DFT results

## tetragonal Nb$_3$W (space group P4/mmm), (110) surface
r2SCAN results
surface energy γ: 2.49 J/m^2

## trigonal Sr$_3$Mg$_2$CdZn$_3$Sb$_6$ (space group P31m), (21$\bar{3}$1) surface
r2SCAN results
surface energy γ: 0.44 J/m^2

## TaAs (space group P-6m2), (10-11) surface
r2SCAN results
surface energy γ: 2.02 J/m^2

## Ir2Sn3 (space group P-3m1), (0001) surface
r2SCAN results
surface energy γ: 0.66 J/m^2